Calculated properties

Within r²SCAN, CsZr2Sb3O12 (space group R-3c) is found to have a magnetization M of 0.0 Bohr magnetons per atom.